La3Cu2Sn7 (Cmmm) was studied in r²SCAN, where its unscreened intraband plasma energy equals 3.68 eV, its lowest principal unscreened plasma frequency equals 2.74 eV, its lowest plasmon excitation energy equals 12.94 eV, its plasmonic figure of merit −ε′/ε″ at 633 nm equals 0.23, its percentage of solar radiation absorbed by an opaque slab equals 35 % and its daylight transmittance of a 10 nm film equals 22 %.
La$_4$HfN$_5$ (I4) was studied in r²SCAN, where its unscreened intraband plasma energy equals 2.74 eV, its lowest principal unscreened plasma frequency equals 2.51 eV, its lowest plasmon excitation energy equals 1.20 eV, its transparency bandwidth above the plasmon resonance equals 0.63 eV, its percentage of solar radiation absorbed by an opaque slab equals 72 % and its daylight transmittance of a 10 nm film equals 70 %.
Within r²SCAN, HfMo$_5$ (Cmmm) is found to have an unscreened intraband plasma energy of 7.08 eV, a lowest principal unscreened plasma frequency of 6.92 eV, a lowest plasmon excitation energy of 11.07 eV, a plasmonic figure of merit −ε′/ε″ at 633 nm of 0.06, a percentage of solar radiation absorbed by an opaque slab of 33 % and a daylight transmittance of a 10 nm film of 15 %.
Y$_2$ZnSe (Cmcm) was studied in r²SCAN, where its unscreened intraband plasma energy equals 3.17 eV, its lowest principal unscreened plasma frequency equals 2.60 eV, its lowest plasmon excitation energy equals 14.32 eV, its plasmonic figure of merit −ε′/ε″ at 633 nm equals 0.60, its percentage of solar radiation absorbed by an opaque slab equals 46 % and its daylight transmittance of a 10 nm film equals 56 %.
Sr$_2$Pd$_4$Sb$_3$ (Cmce) was studied in r²SCAN, where its unscreened intraband plasma energy equals 3.12 eV, its lowest principal unscreened plasma frequency equals 3.03 eV, its lowest plasmon excitation energy equals 12.77 eV, its plasmonic figure of merit −ε′/ε″ at 633 nm equals 0.24, its percentage of solar radiation absorbed by an opaque slab equals 45 % and its daylight transmittance of a 10 nm film equals 43 %.
Within r²SCAN, Pt$_2$Cu$_2$ZnGa$_2$ (C2/m) is found to have an unscreened intraband plasma energy of 6.44 eV, a lowest principal unscreened plasma frequency of 4.76 eV, a lowest plasmon excitation energy of 16.51 eV, a plasmonic figure of merit −ε′/ε″ at 633 nm of 0.47, a percentage of solar radiation absorbed by an opaque slab of 34 % and a daylight transmittance of a 10 nm film of 30 %.
ScPdAl (Pnma) was studied in r²SCAN, where its unscreened intraband plasma energy equals 3.76 eV, its lowest principal unscreened plasma frequency equals 2.81 eV, its lowest plasmon excitation energy equals 13.63 eV, its plasmonic figure of merit −ε′/ε″ at 633 nm equals 0.10, its percentage of solar radiation absorbed by an opaque slab equals 40 % and its daylight transmittance of a 10 nm film equals 24 %.
Sr$_2$Pd$_6$Sb$_3$ (P$\bar{6}$2m) was studied in r²SCAN, where its unscreened intraband plasma energy equals 2.78 eV, its lowest principal unscreened plasma frequency equals 2.62 eV, its lowest plasmon excitation energy equals 11.91 eV, its percentage of solar radiation absorbed by an opaque slab equals 45 %, its daylight transmittance of a 10 nm film equals 26 % and its hyperbolic window width equals 0.00 eV.